crystal, case, functional, ²⁷Al CQ [MHz], asymmetry parameter η, net unpaired spin inside the atomic Voronoi polyhedron [electrons], Ns↑ − Ns↓ in the atom's PAW sphere [electrons], PAW-sphere p spin population of the atom [electrons], integrated d spin density inside the atomic PAW sphere [electrons]
wurtzite AlN, "complex of Be incorporated on the Al sublattice and Ti incorporated on the Al sublattice, charge +1, spin 1/2, about Cs symmetry, nucleus: Al with 4 N at 1.87 to 1.90 Å, 1.89 Å from the atom with the most spin, mean of 2 alike", HSE, 4.87, 0.31, -0.002, -0.003, -0.005, 0.004